Simulation summary

monoclinic InAl3Se6 (space group Cm, #8) by mBJ -> computed smallest direct gap 1.478 eV
cubic ZrCoP (space group F-43m, #216) by WC -> computed smallest direct gap 1.997 eV
rhombohedral CdZnSn2O6 (space group R3, #146), under biaxial strain of -2.4% in the (0001) plane by HSE06@PBE -> computed smallest direct gap 2.872 eV
rhombohedral HfSiO4 (space group R-3m, #166) by HSE06 -> computed smallest direct gap 3.168 eV